First-principles data

r²SCAN+rVV10 run on Si₂(CN₂)N₂ in #41 finished: formation enthalpy = -0.8 eV/atom
DFT-r2SCAN run on quadruple perovskite YCu₃Co₄O₁₂ finished: formation enthalpy = -1.4 eV/atom